Simulation summary

compound  space group  case  theory  result
LaAuAs  -  (11-20) thin film, thickness t ≈ 9 Å (ordered-cell indices)  WC  computed energy band gap 0.00 eV
In₂Al₄P₃Sb₃  P3m1  silicon incorporated on the indium sublattice (Si_In) (next to 3 P and 1 Sb), 1 of 8 replaced  SOGGA11  computed energy gap between occupied and unoccupied states 0.000 eV